Calculated properties

compound	space group	case	measured	method	remark	result
ScPd2Ag	P4/mmm	Pd_Ag⁰, 32-atom cell, from the pure elements	-	r²SCAN+D3(BJ)	-	formation energy -1.34 eV
VCoGe	F-43m	As_Ge, 1 in 8	-	r²SCAN+rVV10	-	substitutional energy 0.06 eV
TaSn2	I4/mcm	Ga_Sn, 1 in 16	-	GGA-PBEsol	-	substitutional energy 0.27 eV
ordered PtS0.25Se1.25Te0.5	P1	S_Pt⁰ (site 4 of 4), 24-atom cell, from the pure elements	-	rev-vdW-DF2	doubtful: it includes the strain energy of another functional's geometry	formation energy 1.74 eV
calcium orthostannate	Pbam	substitutional vanadium impurity at the calcium site, 1 in 8	undoped Ca2SnO4 (Pbam): band gap 5.05 eV	r²SCANh	-	calculated maximum gap around the Fermi energy 2.709 eV; calculated electronic gap between occupied and empty levels 1.353 eV; total spin magnetic moment of the cell 3 μ_B; maximum local spin moment 2.413 μ_B
SnSi2As4	P-42m	Bi_Sn, 1 in 4	-	r2SCAN meta-GGA	-	substitutional energy 0.97 eV
Y3RhGa3Sn2	-	slab model of the (10-10) surface, about 12 Å thick (on the ordered crystal's own axes), with Pb for the outermost Sn	-	optB86b-vdW	-	vacuum work function 3.59 eV
ordered Ge0.4Si0.6	I-4m2	Ge_i⁰, 50-atom cell, Si-rich	-	r2SCAN meta-GGA	-	formation energy 4.60 eV